compound  space group  system  theory  near-Fermi-level density of states (DOS, window half-width ≈ 0.4 eV) [states/eV per atom]  total spin magnetic moment of the cell [μ_B]  max. atomic spin moment ms [μ_B]
NaLaFeWO6  P21  Zr substituting for La, 1 in 4  HSE06  0.001  15  3.604